## Sb2SSeTe, sheet, two layers, parallel, Te over Sb
HSE03 results
calculated smallest direct gap: 0.548 eV

## Ta4CN2 (I-4m2)
PET-OMat-S (machine-learned potential) results
energy of formation: -0.9 eV/atom

## KLaRu2O6 (P4/mmm, no. 123)
PBEsol results
energy of formation: -1.8 eV/atom

## MoSTe (P6_3mc, no. 186)
rev-vdW-DF2 results
volume: 22 Å³/atom

## ordered InP0.5As0.5 (P-4m2, no. 115)
PBEsol+D3 results
calculated band gap: 0.3 eV

## BaCdBiF (P4/nmm, no. 129)
PBE results
lattice constant a: 4.709 Å
lattice constant c: 9.976 Å
density: 7.171 g/cm³
mean distance to the nearest neighbour: 2.878 Å
mean distance from Bi to its 4 nearest neighbours: 3.036 Å

## molybdenum(IV) selenide (MoSe2), two-dimensional (2D) nanosheet, bilayer, 180° twist, Se on top of Se
PBE results
ionization energy: 5.3 eV

## MoSeTe, two-dimensional (2D) nanosheet, 180°-twisted bilayer, Se-on-Te stacking
PBE+D3(BJ) results
remark: doubtful
ionization energy: 4.2 eV

## ordered Al0.5Ga0.5P0.5As0.25Sb0.25 (P-4, no. 81), superlattice, 2/2 stacking
PBEsol results
volume: 23 Å³/atom

## dibismuth tritelluride (Bi2Te3), two-dimensional (2D) nanosheet, parallel-stacked bilayer with Te directly above non-interfacial Te
PBE+D3(BJ) results
binding energy of the two layers: 0.448 J/m²

## ordered In0.5Ga0.5Se0.5Te0.5, two-dimensional (2D) nanosheet, parallel-stacked bilayer, Te on top of In
PBE+D3(BJ) results
lattice constant a: 4.058 Å
mean distance to the nearest neighbour: 2.647 Å
height between the outermost atoms: 13.51 Å
spacing of the two layers' centres: 8.316 Å

## ordered Ba0.5Sr0.5TiO3 (P4/mmm, no. 123), superlattice, 1/1 stacking
LDA results
volume: 12 Å³/atom